Simulation summary

vdW-DF-cx run on Y3N (#167) finished: computed E_g = 0.0 eV
vdW-DF3-opt1 run on ordered Mo0.5W0.5Rh2Cu (#65) finished: density of states N(E) averaged over approximately E_F ± 0.4 eV = 0.574 states/eV per atom, ΔE_mix vs. I4/mmm WRh2Cu and I4/mmm MoRh2Cu = -0.150 meV per atom
EAM (force field) run on NiMo3 (#223) finished: cell volume per atom = 15 Å^3/atom
GGA-PBEsol run on GaPtMg2Sr (#107) finished: bulk modulus K = 54 GPa
HISS run on zirconium triselenide (ZrSe3) (#11) finished: computed E_g = 1.4 eV [observed: optical gap = 1.25 eV (ZrSe3 type)]
TASK run on ordered Ga0.8Al0.2P0.4Sb0.6 (#160), on the lattice of Ga4AlP2As3 finished: computed minimum direct energy gap = 0.480 eV
MS1 run on Ca2OS (#166) finished: cell volume per atom = 19 Å^3/atom
r²SCAN run on W2InRbO8 (#164) finished: static dielectric constant κ = 6
WC run on HfCoGa5 (P4/mmm) finished: formation energy per atom = -0.4 eV per atom
r2SCAN+D3(BJ) run on NbSe2Cl2 (#12) finished: computed E_g = 0.9 eV
GGA-PBEsol run on Ga2AlN3 (P3m1), at 5 GPa (remark: without LO-TO splitting) finished: highest-frequency Γ mode without LO–TO splitting = 769 1/cm
DFT-LDA run on RuPbTeO6 (#149), -1% biaxial strain in the (0001) plane finished: max. atomic spin moment m_s = 1.354 Bohr magnetons